HSE06 gives Re on Ga's site in beta-Ga2O3 (C2/m) (on the Ga site with 4 O neighbours at a mean 1.84 Å, net spin 0 μB at charge +4 and 1 μB at charge +3, in a metastable form at charge +3) (remark: one vibration describes it poorly; such barriers missed their lab check, and real ones can be far lower) a Marcus barrier for electron capture in charge state +4 of 0.49 eV.

DD-r2SCAN gives the Mo_i defect in alpha-Al2O3 (No. 167) (net spin 2 μB at charge +4 and 3 μB at charge +3) (remark: the same atoms are lower as another defect; an unsure charge correction; such barriers missed their lab check, and real ones can be far lower) a Marcus barrier for hole capture in charge state +3 of 0.22 eV.

r2SCAN predicts that the Vac_P defect in GaP (net spin 0 μB at charge +1 and 1 μB at charge 0) (remark: one charge is never the lowest (negative U); one vibration describes it poorly; the carrier changes its orbital on the way; such barriers missed their lab check, and real ones can be far lower) has a Marcus barrier for electron capture in charge state +1 of 0.12 eV, a classical barrier to hole trapping by the defect in charge state 0, from configuration-coordinate curves of 0.73 eV and a Marcus barrier for hole capture in charge state 0 of 0.20 eV.

HSE06 gives the (W_In–Vac_Ga) defect complex in monoclinic InGaZnO4 (No. 10) (with its cations ordered, on the In site with 6 O neighbours at a mean 2.19 Å, net spin 0 μB at charge 0 and 1 μB at charge -1, in a metastable form at charge 0) (remark: the same atoms are lower as another defect; from an extrapolated curve; such barriers missed their lab check, and real ones can be far lower) a Marcus barrier for electron capture in charge state 0 of 0.21 eV and a Marcus barrier for hole capture in charge state -1 of 0.68 eV.

DD-r2SCAN predicts that the (S_C–C_i) defect complex in 4H-SiC (on the hexagonal site of C, net spin 0 μB at charge +2 and 1 μB at charge +1) (remark: it has rearranged away from the named sites; the pair isn't bound at some charges; other motions may carry the capture; the carrier changes its orbital on the way; such barriers missed their lab check, and real ones can be far lower) has a Marcus barrier for electron capture in charge state +2 of 0.61 eV.

DD-r2SCAN predicts that the C_O defect in A-type La2O3 (net spin 0 μB at charge +4 and 1 μB at charge +3, in a metastable form at charge +4) (remark: one charge is never the lowest (negative U); such barriers missed their lab check, and real ones can be far lower) has a Marcus barrier for electron capture in charge state +4 of 0.48 eV.

DD-r2SCAN predicts that P on Ge's site next to a vacancy of Si in zinc-blende SiGe (F-43m) (an ordered alloy, net spin 2 μB at charge -1 and 1 μB at charge -2) (remark: the spin is unsure; such barriers missed their lab check, and real ones can be far lower) has a Marcus barrier for electron capture in charge state -1 of 0.01 eV and a Marcus barrier for hole capture in charge state -2 of 0.83 eV.

HSE06 gives the Rh_Hf defect in HfZrO4 (No. 7) (net spin 1 μB at charge 0 and 0 μB at charge -1) (remark: the host also self-traps holes; such barriers missed their lab check, and real ones can be far lower) a Marcus barrier for hole capture in charge state -1 of 0.28 eV.

HISS predicts that the Ir_In defect in cubic In2O3 (on the In site with 6 O neighbours at a mean 2.18 Å, net spin 1 μB at charge +1 and 0 μB at charge 0) (remark: the carrier changes its orbital on the way; the host also self-traps holes; such barriers missed their lab check, and real ones can be far lower) has a Marcus barrier for hole capture in charge state 0 of 0.95 eV.

DD-r2SCAN gives the (Mg_Hf–Vac_O) defect complex in m-HfO2 (on the O site with 3 Hf neighbours at a mean 2.08 Å, net spin 0 μB at charge +2 and 1 μB at charge +1) (remark: one charge is never the lowest (negative U); the carrier changes its orbital on the way; one vibration describes it poorly; the host also self-traps holes; from an extrapolated curve; such barriers missed their lab check, and real ones can be far lower) a Marcus barrier for hole capture in charge state +1 of 0.32 eV.

HISS gives the Pt_Zr defect in monoclinic ZrO2 (net spin 1 μB at charge -3 and 0 μB at charge -4, in a metastable form at charge -3) (remark: it has rearranged away from the named sites; one charge is never the lowest (negative U); the host also self-traps holes; such barriers missed their lab check, and real ones can be far lower) a Marcus barrier for hole capture in charge state -4 of 1.51 eV.

DD-r2SCAN gives the (P_Si–Vac_N) defect complex in β-Si3N4 (on the N site with 3 Si neighbours at a mean 1.74 Å, net spin 0 μB at charge -2 and 1 μB at charge -3) (remark: a lower electronic state was found; it has rearranged away from the named sites; other motions may carry the capture; such barriers missed their lab check, and real ones can be far lower) a Marcus barrier for hole capture in charge state -3 of 1.37 eV.

HSE06 gives Mn on Ti's site in tetragonal SrTiO3 (I4/mcm) (net spin 4 μB at charge -1 and 5 μB at charge -2) (remark: depends on the cell's size; may include a distortion of the host itself; from an extrapolated curve; such barriers missed their lab check, and real ones can be far lower) a Marcus barrier for electron capture in charge state -1 of 0.09 eV, a classical barrier to hole trapping by the defect in charge state -2, from configuration-coordinate curves of 0.39 eV and a Marcus barrier for hole capture in charge state -2 of 0.36 eV.

DD-r2SCAN predicts that the P_O defect in ZnO (net spin 0 μB at charge +7 and 1 μB at charge +6) (remark: it has rearranged away from the named sites; the same atoms are lower as another defect; an unsure charge correction; one vibration describes it poorly; from an extrapolated curve; such barriers missed their lab check, and real ones can be far lower) has a Marcus barrier for electron capture in charge state +7 of 0.29 eV and a Marcus barrier for hole capture in charge state +6 of 0.03 eV.

r2SCAN predicts that a vacancy of Si in alpha-quartz SiO2 (P3221) (net spin 0 μB at charge 0 and 1 μB at charge -1, in a metastable form at charge 0) (remark: may be a broken-symmetry spin state; one charge is never the lowest (negative U); the carrier's state changes on the way, so the curve is extrapolated; the carrier changes its orbital on the way; such barriers missed their lab check, and real ones can be far lower) has a Marcus barrier for electron capture in charge state 0 of 1.67 eV.

r2SCAN gives the Fe_Ti defect in rutile (TiO2) (net spin 3 μB at charge +1 and 4 μB at charge 0) (remark: one charge is never the lowest (negative U); the spin is unsure; depends on the cell's size; from an extrapolated curve; such barriers missed their lab check, and real ones can be far lower) a Marcus barrier for electron capture in charge state +1 of 0.24 eV.

r2SCAN predicts that the P_i defect in InP (net spin 0 μB at charge +3 and 1 μB at charge +2) (remark: one charge is never the lowest (negative U); one vibration describes it poorly; such barriers missed their lab check, and real ones can be far lower) has a Marcus barrier for electron capture in charge state +3 of 0.07 eV, a classical barrier to hole trapping by the defect in charge state +2, from configuration-coordinate curves of 0.19 eV and a Marcus barrier for hole capture in charge state +2 of 0.15 eV.

HISS predicts that Co on Al's site in wurtzite AlN (P63mc) (net spin 4 μB at charge 0 and 3 μB at charge -1) (remark: such barriers missed their lab check, and real ones can be far lower) has a Marcus barrier for hole capture in charge state -1 of 0.78 eV.

HISS predicts that the Sc_Ce defect in fluorite CeO2 (net spin 2 μB at charge +1 and 1 μB at charge 0) (remark: the same atoms are lower as another defect; the carrier changes its orbital on the way; such barriers missed their lab check, and real ones can be far lower) has a Marcus barrier for electron capture in charge state +1 of 0.63 eV and a Marcus barrier for hole capture in charge state 0 of 0.00 eV.

DD-r2SCAN predicts that Au on Si's site next to interstitial Na in diamond cubic Si (Fd-3m) (net spin 0 μB at charge 0 and 1 μB at charge -1, in a metastable form at charge 0) (remark: the spin is unsure; a lower electronic state was found; other motions may carry the capture; the carrier changes its orbital on the way; such barriers missed their lab check, and real ones can be far lower) has a Marcus barrier for hole capture in charge state -1 of 0.48 eV.

DD-r2SCAN predicts that the B_Si defect in zircon-type HfSiO4 (net spin 2 μB at charge +1 and 1 μB at charge 0) (remark: the same atoms are lower as another defect; the carrier changes its orbital on the way; such barriers missed their lab check, and real ones can be far lower) has a Marcus barrier for hole capture in charge state 0 of 0.00 eV.

DD-r2SCAN gives the Cr_Mg defect in MgO (net spin 2 μB at charge +2 and 3 μB at charge +1) (remark: the carrier changes its orbital on the way; such barriers missed their lab check, and real ones can be far lower) a Marcus barrier for hole capture in charge state +1 of 0.01 eV.

r2SCAN predicts that the Cr_B defect in c-BN (net spin 2 μB at charge +1 and 3 μB at charge 0) (remark: such barriers missed their lab check, and real ones can be far lower) has a Marcus barrier for electron capture in charge state +1 of 1.44 eV, a classical barrier to hole trapping by the defect in charge state 0, from configuration-coordinate curves of 1.70 eV and a Marcus barrier for hole capture in charge state 0 of 1.52 eV.